Simulation summary

FHLa2S2 in P-6m2 was studied in PET-MAD-S 1.6+D3(BJ) (machine-learned potential), where its cell volume per atom equals 18.7 Å³/atom. HfSi4WZr2 in Pmm2 (at the lattice parameters of HfWTi2Si4) was studied in DFT (LDA), where its density of electronic states g(E) within roughly 0.2 eV on either side of the Fermi level equals 0.511 states/eV per atom. Ni2O6RuTa in R3 was studied in DFT-PBEsol, where its density of electronic states g(E) within roughly 0.2 eV on either side of the Fermi level equals 0.575 states/eV per atom, its spin polarization near EF equals -81.48 % and its largest on-site spin moment equals 1.369 μB. Within r2SCAN+D3(BJ)-ATM, Sc3TiSn2N2 in P3m1 (+1.6% biaxial strain in the (0001) plane) is found to have a cell volume per atom of 16.4 Å³/atom. Ag2Mg3P2Se in P4/mmm was studied in DFT-PBEsol, where its formation energy from the elements equals -0.46 eV/atom. Within DFT-PBEsol, Ca4Fe4P4CN3 in I4mm is found to have an a-axis length of 5.121 Å, a c-axis length of 16.24 Å, a mass density of 4.380 g/cm3 and a ⟨dNN⟩ of 1.968 Å. Al5As2N3 in C2 was studied in DFT-PBEsol, where its formation energy from the elements equals -0.84 eV/atom. F4Fe in I-42m was studied in HSE06+D3(BJ), where its cell volume per atom equals 14.1 Å³/atom. Within DFT-PBEsol, LaPd2Sb in Fm-3m is found to have a cell volume per atom of 20.6 Å³/atom. NbNiV4 in F-43m was studied in DFT-PBEsol, where its theoretical band gap equals 0.00 eV. Cr2Ge2Sc in I4/mmm (-1.5% biaxial (001) strain at constant perpendicular cell length) was studied in HSEsol, where its theoretical band gap equals 0.00 eV. Within MN15-L, Al2BN2Sb in P3m1 (remark: doubtful: the run may have ended in a false, metastable or unconverged electronic or spin state) is found to have a density of electronic states g(E) within roughly 0.4 eV on either side of the Fermi level of 0.156 states/eV per atom.